Simulation summary

compound	symmetry	case	theory	remark	result	expt.
MgRuSn4	I4/mcm	neutral Ru vacancy, 24-atom cell	PBEsol	doubtful	density of states within about 0.4 eV of the Fermi level 0.349 states/eV per atom	-
WSiGe (010)	Cmmm	film 15.9 angstroms in thickness	LDA	-	density of states within about 0.2 eV of the Fermi level 0.368 states/eV per atom	-
ordered Al1.5In0.5O3	Pc	-	PBEsol	-	energy of mixing from In2O3 and Al2O3 in the Pbcn structure 29.76 meV/atom	-
hafnium tantalum carbide (HfTa2C3)	P2/m	C-site Si (site 2 of 4), 16.7% Si-doped	r²SCAN	-	density of states within about 0.4 eV of the Fermi level 0.275 states/eV per atom	-
Pb5S3SeTe (11-20)	R3m	film 4.3 angstroms in thickness	MACE-MPA-0 (machine-learned potential)	-	surface energy 0.15 J/m2	-
W2Mo3	C2/m	-	PBEsol	-	density of states within about 0.4 eV of the Fermi level 0.582 states/eV per atom	-
Heusler InNi2Mn	-	neutral Ni vacancy, 32-atom supercell, elemental reference states	PET-OMat-S (machine-learned potential)	-	defect formation energy 0.54 eV	-
strontium aluminum gallium nitride (Sr6AlGaN6)	P-6	neutral N vacancy (next to 1 Ga), 28-atom supercell, elemental reference states	SevenNet-0+D3(BJ) (machine-learned potential)	-	defect formation energy 1.16 eV	-
rutile (TiO2)	-	(110) face, film 13.1 angstroms in thickness	TPSS	-	calculated band gap 2.16 eV	bulk TiO2 (rutile, P42/mnm): band gap = 3.02 eV (direct)
BaSrZrTiO6	F-43m	-	PBE	-	density 5.586 g/cm³; mean distance to the nearest neighbour 2.179 Å; lattice constant a 8.178 Å; mean distance from Ba to its 12 nearest neighbours 2.892 Å; mean distance from Sr to its 12 nearest neighbours 2.892 Å	-
titanium cobalt silicide (TiCoSi)	P-62m	-	revPBE	-	density of states within about 0.4 eV of the Fermi level 0.698 states/eV per atom	-
MgHgS2	R3m	-	PBE	-	hole mass (harmonic mean over directions) 0.290 m_e; shear modulus (Hill average) 17.32 GPa; Young's modulus (Hill average) 46.83 GPa; elastic constant C11 82.88 GPa; elastic constant C12 42.19 GPa	-
MoW2S3Se3	-	S-site Cl (site 2 of 3) in a sheet, 1/9 substitution	PBEsol	doubtful	ionization energy 3.92 eV	-
MgNi2Ga	Fm-3m	Mn substituting for Mg, 1 in 8	r²SCAN	-	substitution energy -0.31 eV	-
Al3Ga2In3P3N5	Cm	-	vdW-DF	-	energy of formation -0.42 eV/atom	-
Co-Pt-Al compound Co2PtAl	Pmmm	-	PET-OMat-S (machine-learned potential)	-	energy of formation -0.28 eV/atom	-